According to r2SCAN, an In atom (neighbours O at 2.06, 2.13, 2.18, 2.19, 2.26 and 2.46 Å; nearest metal Zn at 2.97 Å; 5.59 Å from the defect) at an O vacancy (charge +1; the missing O was bonded to 2 In and 1 Ga; nearest metals In at 1.9 Å, In at 2.0 Å, Ga at 2.1 Å, Ga at 2.9 Å and In at 3.5 Å) in InGaZnO4 in a low-density amorphous state at 5.24 g/cm³ (remark: a learned potential made the glass; this form is never the stable one in HSE06) has an atomic s spin population ρ_s in the PAW sphere of 0.003 electrons, a p-orbital spin population in the atom's PAW sphere of 0.002 electrons and an on-site d spin population (PAW sphere) of 0.001 electrons.

According to LAK on r²SCAN geometries, an O atom (neighbours Ga at 1.87 Å (which has 4 O), Ga at 1.97 Å (5 O), Ga at 2.01 Å (5 O); 3.34 Å from the defect) at an O vacancy (charge +1; the missing O was bonded to 1 In, 1 Ga and 2 Zn; nearest metals Zn at 1.8 Å, Zn at 1.9 Å, Ga at 2.3 Å, In at 2.5 Å and Zn at 2.8 Å) in amorphous In-Ga-Zn oxide (In:Ga:Zn = 1:3:6) (remark: a learned potential made the glass; this form is never the stable one in HSE06) has an atomic s spin population ρ_s in the PAW sphere of 0.005 electrons and a p-orbital spin population in the atom's PAW sphere of 0.039 electrons.

According to HSE06 on r²SCAN geometries, a Ga atom (neighbours O at 1.82, 1.88, 1.90, 1.91 and 2.34 Å; nearest metal Ga at 2.77 Å; 4.6 Å from the defect) at an O vacancy (charge +1; the missing O was bonded to 3 Ga; nearest metals Ga at 1.8 Å, Ga at 1.8 Å, Ga at 2.1 Å, Ga at 3.6 Å and Ga at 3.7 Å) in amorphous oxide of In and Ga in the atomic ratio 1:5 (remark: a learned potential made the glass; this form is never the stable one in HSE06) has an atomic s spin population ρ_s in the PAW sphere of 0.005 electrons, a p-orbital spin population in the atom's PAW sphere of 0.003 electrons and an on-site d spin population (PAW sphere) of 0.001 electrons.